First-principles data

- titanium aluminide (P4/mmm), L1_0 structure, equibiaxial tension in the (001) plane, stress-free along the normal: PBEsol (remark: not checked against measurements; in r2SCAN an instability sets in before the peak) theoretical strength σth under biaxial loading (first maximum of true stress vs. strain) 9.01 GPa, biaxial engineering strain ε_peak corresponding to the peak stress 9 %
- Al3 Ni2 (P3̄m1), free-standing 1.19 nm diameter [0001] nanowire, 40-atom Al₂₄Ni₁₆ repeat unit, axial transport at 300 K: PBEsol on rescaled r²SCAN geometries (remark: not checked against measurements) ballistic conductance 9.21 G₀, ballistic conductance per unit cross-sectional area 0.644 ×10¹⁵ S/m², conductance per unit cross section relative to bulk in the ballistic limit 1.39, conductivity ratio σ/σ_bulk assuming equal, constant relaxation times 0.869
- Ru(0001) with 1 ML of H in fcc sites, C atom (in a molecule with no bond to the surface; bonded to H, O and 2 C) of intact adsorbed AlMe2(OiPr), adsorbate coverage of 0.99 per nm²: r²SCAN ΔSCF on r²SCAN+rVV10 geometries (remark: not checked against measurements; at best metastable, as a reacted form is lower) core-level C 1s binding-energy shift (relative to C bonded to H, O and 2 C in gaseous AlMe2(OiPr), after adding the adsorbate-free surface's work function) -1.63 eV, initial-state part of the C 1s shift (relative to C bonded to H, O and 2 C in gaseous AlMe2(OiPr), after adding the adsorbate-free surface's work function) 0.33 eV, final-state (screening) part of the C 1s shift (relative to C bonded to H, O and 2 C in gaseous AlMe2(OiPr), after adding the adsorbate-free surface's work function) -1.96 eV
- SiH(NMe2)3 adsorbed on W(110), with half a layer of O in threefold hollows (2×1), molecularly adsorbed at 0.88 per nm²: r²SCAN+rVV10 (remark: at best metastable, as a reacted form is lower in r2SCAN+rVV10) deformation energy of the surface 0.73 eV, adsorbate contribution to the deformation energy 2.90 eV, interaction energy between the distorted adsorbate and distorted surface -4.97 eV, nonlocal dispersion contribution to the adsorption energy -1.10 eV
- molybdenum at the coincidence-lattice interface between Ru(0001) and the N-terminated (0001̄) face of wurtzite-structure AlN, one solute atom per 0.76 nm², with AlN strained 0.5% and 0.5% to fit a 4:3 surface-cell match at 30° rotation: r2SCAN (remark: this method missed its lab check; an idealized interface, with no sites tried inside the AlN) solute-induced change in the work of separation per solute atom in the Rice-Wang model, solute on the Ru side after fracture (negative = embrittling) 0.35 eV, Δ(2γ_int), solute on the Ru fracture surface 0.07 J/m2
- Al6Re (Cmcm), 0.2 at.% excess Re: r²SCAN + transition-state theory with r²SCAN vibrations (remark: this method missed its lab check on diffusion in compounds; a lower path may exist) Ea(Df.u., ∥ c, 300 °C) for net transport of whole formula units, non-tracer 2.75 eV, lg(D∥c/(cm²/s)) for net, non-tracer transport of complete formula units, T = 100 °C -38.0, lg(D∥c/(cm²/s)) for net, non-tracer transport of complete formula units, T = 300 °C -25.1, lg(D∥c/(cm²/s)) for net, non-tracer transport of complete formula units, T = 400 °C -21.5, pre-exponential factor of the net-transport (non-tracer) diffusion coefficient of whole formula units along the c axis 0.1 cm²/s, diffusional activation volume, net transport of stoichiometric formula units rather than tracer, c direction -0.39 atomic volumes
- the second intermediate in the aqueous cleavage of the Ti-O bond of Ti(OSiH3)2(OH)-OSiH3 (a cluster model of a silicate of Ti) by HF2⁻, 3 further explicit waters, etchant at 1 mol/L, a path on which the metal first binds the new group; at this point: with the bond whole and a new group other than water on the metal: ωB97M-V/SMD//B3LYP-D4 bond order (Wiberg) of the Ti–O linkage to the departing fragment 0.87, intrinsic atomic orbital partial charge on the central titanium atom 1.52 e, charge of the departing O atom in the intrinsic atomic orbital basis -0.89 e
- silicon carbide (P6₃mc), recoiling Si atom, polytype 4H, PKA site: one of the inequivalent sites, coordination: 4 C, cell: 192 atoms, 0 K, recoil angle: ~3° to [0001̄] and 68° to a bonded neighbor's direction, impact parameter: 0.2 Å to C at 3.1 Å along the recoil axis, recoil energy: 42.8 eV, one trajectory: PBEsol on r²SCAN geometries (remark: not checked against measurements) stored energy E_stored of the displacement damage after structural relaxation 5.91 eV
- quartz (silica) (P3₂21), phosphorus–tin defect pair (P_Si–Sn_Si), spin-polarized, total moment 1 μB at charge state 0 and 0 μB at charge state -1, not the lowest-energy structure but a metastable one at charge state 0: HISS mass-weighted atomic displacement between the relaxed 0 and -1 charge states 7.32 amu^½ Å, ΔR_max between charge states 0 and -1 0.94 Å
- amorphous Ga-Zn oxide (Ga:Zn = 5:1), O atom (bonded to 3 Ga; 3.24 Å from the defect) at an O vacancy (charge 0; the missing O was bonded to 2 Ga and 1 Zn; nearest metals Ga at 1.6 Å, Ga at 1.6 Å, Zn at 2.3 Å, Ga at 2.9 Å and Ga at 3.2 Å): HSE06 on r²SCAN geometries (remark: such values missed their lab check; a learned potential made the glass) NQCC C_Q for ¹⁷O 5.72 MHz
- interstitial H in amorphous InGaZnO4, 168-atom sample no. 8, Fermi level at the conduction band minimum, against ½H2: HSE06 (remark: a learned potential made the glass; the activation energy is too high, to judge by measurements; corrected for the glass's own relaxation) E_f + Em (lowest formation energy, long-range migration barrier), q = +1 0.30 eV
- a bilayer of PtSSe (S-Pt-Se from the bottom) on ZrS2 in AbC BcA stacking, sites lettered from the bottom, anions in capitals, strained to a common lattice: rev-vdW-DF2 (remark: not checked against measurements; sensitive to the choice of valence shells) energy difference ΔE from the AbC AbC configuration 36.10 meV per unit cell, vertical separation between the closest atomic planes of neighboring layers 2.981 Å